tetragonal Pd2NbZr3 (P4/mmm); r²SCAN-L; formation energy per atom -0.36 eV atom⁻¹
trigonal TlYGeI6 (P312); BLYP; formation energy per atom -1.13 eV atom⁻¹
orthorhombic ScLaS3 (Cmcm); DFT-PBEsol; formation energy per atom -2.15 eV atom⁻¹
hexagonal Mg2Ti (P6/mmm); BEEF-vdW; formation energy per atom 0.24 eV atom⁻¹
monoclinic Cu2MgSiO3Se (Cm); DFT-r2SCAN; formation energy per atom -1.58 eV atom⁻¹
tetragonal Al2CuAgSe4 (I-42m); vdW-DF-cx; formation energy per atom -0.53 eV atom⁻¹
BaPO3 (R3m); MACE-MPA-0 (machine-learned potential); formation energy per atom -2.47 eV atom⁻¹
ferroelectric NaNO2; AM05; formation energy per atom -1.09 eV atom⁻¹; vs experiment: formation enthalpy -359 kJ/mol, or -0.93 eV/atom (rhombic, 298 K)